Calculated properties

According to RPBE, Co at the Mo(110)/N-terminated wurtzite AlN(0001̄) coincidence interface (areal solute density 1/0.84 nm⁻², commensurate 6:5 surface cells, θ = 19.5°, ε(AlN) = 1.4%, -0.6%) (remark: the same calculation in r2SCAN missed its lab check; an idealized interface, with no sites tried inside the AlN) has a Rice-Wang change in the work of separation per solute atom (negative if embrittling) (solute on the Mo fracture surface) of -0.03 eV.

At the PBEsol on HSE06 geometries level, the N–N complex (N(O)–N(O)) in hexagonal La₂O₃ (charge +1, spin 1/2, on the O site with 6 La at a mean 2.73 Å and the O site with 4 La at a mean 2.39 Å, about Cs symmetry, nucleus: N with 1 N at 1.36 Å and 3 La at 2.34 to 2.50 Å, part of the defect, 1.36 Å from the atom with the most spin) (remark: this charge is never the stable one) shows an isotropic ¹⁴N hyperfine coupling a of 4.49 MHz, an axial ¹⁴N hyperfine coupling b (A∥ = a + 2b) of 16.7 MHz, a quadrupole coupling eQVzz/h of ¹⁴N of -3.77 MHz and a net spin on the atom (in its Voronoi cell) of 0.369 electrons.

At the rev-vdW-DF2 level, solid Sr(C9H10BN6)2 (C9H10BN6 has SMILES c1cnn([BH-](n2cccn2)n2cccn2)c1) (P21/c phase, molecular solid, 4 formula units in each primitive cell) (remark: this method missed its lab check on differences between like compounds; melting and decomposition are ignored; this method overstates metal-organics' vapor pressures, on average over tenfold; this functional's sublimation energies depend on the pseudopotentials) shows a log10 of the vapor pressure in Pa (25 °C) of -8.0, a log10 of the vapor pressure in Pa (150 °C) of 0.0, a log10 of the vapor pressure in Pa (200 °C) of 2.0, a log10 of the vapor pressure in Pa (250 °C) of 3.6 and a sublimation temperature at a vapor pressure of 1 Torr of 477 K.

At the r2SCAN meta-GGA level, a missing oxygen atom with 2 added fluorine atoms near the Ge(001)/GeO₂ interface (at a depth of 0.4 Å in amorphous GeO₂ from interface 1) (remark: one site in one model; not checked against measurements) shows a binding energy (positive if bound) relative to 2 free F atoms (charge 0 before and after) of 9.04 eV, a binding energy (positive if bound) relative to 2 free F atoms (Fermi level at the VBM of Ge) of 9.04 eV, a binding energy (positive if bound) relative to 2 free F atoms (Fermi level at mid-gap of Ge) of 9.04 eV and a binding energy (positive if bound) relative to 2 free F atoms (Fermi level at the CBM of Ge) of 9.04 eV.

At the r2SCAN ΔSCF on r2SCAN+rVV10 geometries level, an O atom (bonded to W, and to Al of the surface) of intact adsorbed WOCl4 on bare NiAl(110) (coverage 1.08 per nm²) (remark: not checked against measurements; partly dissociated, with a bond stretched by over 18%) shows a core-level O 1s binding-energy shift (relative to O bonded to W in gaseous WOCl4, after adding the adsorbate-free surface's work function) of -3.53 eV, an initial-state part of the O 1s shift (relative to O bonded to W in gaseous WOCl4, after adding the adsorbate-free surface's work function) of -0.82 eV and a final-state (screening) part of the O 1s shift (relative to O bonded to W in gaseous WOCl4, after adding the adsorbate-free surface's work function) of -2.71 eV.

At the harmonic transition-state theory on rev-vdW-DF2 level, Si₃H₈* dissociation to SiH₃SiH₂* and SiH₃* on the Si-terminated NiSi₂(111) surface at a precoverage of 8.7 Cl nm⁻² (surface cell area 1.15 nm²) (remark: this method missed its lab check on clean surfaces' barriers; the surface itself rearranges; no saddle, and the path may rise further) shows a log10 of the forward rate constant in s⁻¹ (200 °C) of -15.2, a log10 of the forward rate constant in s⁻¹ (300 °C) of -10.1, a log10 of the forward rate constant in s⁻¹ (400 °C) of -6.5 and a log10 of the reaction probability per collision from the gas (300 °C, if the layer doesn't block it) of -23.4.

According to RPBE, a single Pt atom adsorbed on clean RuAl(110) (no reaction with the surface) (remark: the same calculation in r2SCAN+rVV10 missed its lab check) has a binding energy against the free atom (positive if bound) of 4.86 eV.

At the HSE06 hybrid DFT level, interstitial H near the interface of SiO2 on relaxed Si0.25Ge0.75(001) (z = 1.5 Å into a-SiO₂ (z = 0 at interface 2), nearest bonded atoms 1 O at q = +1 and 1 Si at q = -1) (remark: one site in one model; shallow levels aren't counted; the H stays a proton, with its electrons on the stack's own atoms; its depth differs with its charge) shows a stable charge with the Fermi level at the VBM of Si0.25Ge0.75 of 1 e and a stable charge with the Fermi level at the CBM of Si0.25Ge0.75 of -1 e.